According to LAK on r2SCAN geometries, the 96 O atoms in amorphous form of InGaZnO4 (defect-free, quenched sample 6) (remark: such values missed their lab check; a learned potential made the glass) has an all-site mean magnitude of C_Q (e²qQ/h) for ¹⁷O of 3.08 MHz, a site-averaged magnitude of the ¹⁷O NMR quadrupolar coupling C_Q (34 sites with 3 metal atoms in the first coordination shell) of 4.32 MHz, a site-averaged magnitude of the ¹⁷O NMR quadrupolar coupling C_Q (59 sites with 4 metal atoms in the first coordination shell) of 2.44 MHz and a site-averaged magnitude of the ¹⁷O NMR quadrupolar coupling C_Q (3 sites with 5 metal atoms in the first coordination shell) of 1.68 MHz.